DFT results

r²SCAN predicts that a dilute Tc solute in AlB2-type ZrB2 (P6/mmm) has a ΔH_sol(Tc on Zr site) of 0.42 eV, an E_sol(Tc_Zr) at the solubility limit of 1.84 eV and a relaxation volume of Tc on the Zr site of -5.8 Å^3.